DFT results

Crystal  Case  Method  Remark  Voronoi atomic spin population ρ [electrons]  Integrated s spin density inside the atomic PAW sphere [electrons]  p-orbital spin population in the atom's PAW sphere [electrons]  Integrated d spin density inside the atomic PAW sphere [electrons]
c-silicon  defect pair of an interstitial O atom and an interstitial C atom, charge +1, spin 1/2, about Cs symmetry, nucleus: Si with 4 Si at 2.32 to 2.36 Å, 3.42 Å from the atom with the most spin, mean of 2 alike  hybrid DFT (HSE06)  sensitive to the k-mesh  0.039  0.003  0.016  0.001